DFT results

Task: estimate the PET-MAD-S 1.6 (machine-learned potential) result for Tl7InS4 (space group P3m1).
Answer: G$_H$ 9.25 GPa, E$_{Hill}$ 23.89 GPa, ω$_{max}$(Γ) of the simulation cell 205.9 1/cm, energy relative to the composition-weighted average of In$_2$S and Tl$_2$S in their P$\bar{3}$m1 forms 1.218 meV/atom, ν$_H$ 0.292 and aggregate compressional wave velocity V$_P$ 2.029 km/s

Task: estimate the GFN1-xTB (tight binding) result for ordered Sn$_{0.375}$Si$_{0.625}$ (space group I$\bar{4}$2m).
Answer: G$_H$ 28.35 GPa, E$_{Hill}$ 75.40 GPa, elastic stiffness coefficient c$_{11}$ 100.9 GPa, elastic stiffness coefficient c$_{12}$ 61.01 GPa, elastic stiffness coefficient c$_{13}$ 59.75 GPa and elastic stiffness coefficient c$_{33}$ 101.3 GPa

Q: What does EAM (force field) give for CuAu$_7$Ag$_2$ (space group C2)?
A: The G$_H$ is 33.49 GPa, the E$_{Hill}$ is 93.63 GPa, the ω$_{max}$(Γ) of the simulation cell is 172.8 1/cm, the energy relative to the composition-weighted average of Au$_4$Ag and Cu$_4$Ag in their Immm forms is -35.80 meV/atom, the ν$_H$ is 0.398 and the aggregate compressional wave velocity V$_P$ is 3.428 km/s.

Task: estimate the MACE-MPA-0 (machine-learned potential) result for LuCo$_4$Au (space group F$\bar{4}$3m).
Answer: G$_H$ 57.51 GPa, E$_{Hill}$ 151.5 GPa, elastic stiffness coefficient c$_{11}$ 204.9 GPa, elastic stiffness coefficient c$_{12}$ 104.6 GPa, elastic stiffness coefficient c$_{44}$ 62.98 GPa and ν$_H$ 0.317

Task: estimate the SevenNet-0 (machine-learned potential) result for Sc$_3$C (space group R$\bar{3}$c).
Answer: G$_H$ 24.16 GPa, E$_{Hill}$ 65.48 GPa, elastic stiffness coefficient c$_{11}$ 102.8 GPa, elastic stiffness coefficient c$_{12}$ 51.28 GPa, elastic stiffness coefficient c$_{13}$ 63.94 GPa and elastic stiffness coefficient c$_{33}$ 121.2 GPa

Task: estimate the PET-MAD-S 1.6 (machine-learned potential) result for Ta$_2$WTi$_3$ (space group Amm2).
Answer: G$_H$ 40.17 GPa, E$_{Hill}$ 109.7 GPa, ν$_H$ 0.365, aggregate compressional wave velocity V$_P$ 4.140 km/s, shear sound speed (polycrystalline) 1.907 km/s and θ$_D$^el 247.5 K

Task: estimate the PET-MAD-S 1.6 (machine-learned potential) result for ZrNbSi (space group Ima2).
Answer: G$_H$ 92.97 GPa, E$_{Hill}$ 227.9 GPa, ν$_H$ 0.226, aggregate compressional wave velocity V$_P$ 6.298 km/s, shear sound speed (polycrystalline) 3.748 km/s and θ$_D$^el 473.6 K

Q: What does PET-OMat-S (machine-learned potential) give for Si3GeS4Se4 (space group P1)?
A: The G$_H$ is 13.81 GPa, the E$_{Hill}$ is 33.60 GPa, the ω$_{max}$(Γ) of the simulation cell is 504.5 1/cm, the energy relative to the composition-weighted average of GeSSe and SiSSe in their Cc forms is -1.861 meV/atom, the ν$_H$ is 0.217 and the aggregate compressional wave velocity V$_P$ is 3.468 km/s.

Task: estimate the PET-OMat-S (machine-learned potential) result for Ti$_3$N (space group P6$_3$22).
Answer: G$_H$ 73.81 GPa, E$_{Hill}$ 190.8 GPa, elastic stiffness coefficient c$_{11}$ 238.1 GPa, elastic stiffness coefficient c$_{12}$ 120.6 GPa, elastic stiffness coefficient c$_{13}$ 93.48 GPa and elastic stiffness coefficient c$_{33}$ 287.5 GPa

Task: estimate the PET-OMat-S (machine-learned potential) result for ordered Ta$_{0.5}$Nb$_{0.5}$N (space group Pmma).
Answer: G$_H$ 178.3 GPa, E$_{Hill}$ 454.8 GPa, ν$_H$ 0.276, aggregate compressional wave velocity V$_P$ 7.053 km/s, shear sound speed (polycrystalline) 3.926 km/s and θ$_D$^el 588.2 K

Task: estimate the SevenNet-0 (machine-learned potential) result for Ca$_4$PSbO (space group I4mm).
Answer: G$_H$ 23.28 GPa, E$_{Hill}$ 60.21 GPa, elastic stiffness coefficient c$_{11}$ 87.94 GPa, elastic stiffness coefficient c$_{12}$ 33.31 GPa, elastic stiffness coefficient c$_{13}$ 30.81 GPa and elastic stiffness coefficient c$_{33}$ 73.40 GPa

Q: What does DFT (PBEsol) give for AlAsO$_4$ (space group I$\bar{4}$) (on the lattice of AlPO4)?
A: The G$_H$ is 16.17 GPa, the E$_{Hill}$ is 39.80 GPa, the elastic stiffness coefficient c$_{11}$ is 56.97 GPa, the elastic stiffness coefficient c$_{12}$ is -7.10 GPa and the elastic stiffness coefficient c$_{13}$ is 20.47 GPa.